DFT results

ordered HgS0.75Te0.25 (space group Pm) by Stillinger-Weber (force field) -> volume 27 Å³/atom
C5H10N2O6 (space group P2_1), at p = 2 GPa by CHGNet 0.3.0+D3(BJ) (machine-learned potential) (remark: doubtful: it relaxed to a cell whose proportions differ from the given one's by over 8%; without LO-TO splitting) -> highest Γ-point phonon frequency 3457 1/cm